With r2SCAN, we obtain for TiMgN2 (Fd-3m) a crystal density of 4.26 g cm⁻³ and a cohesive energy Ec of 5.56 eV/atom.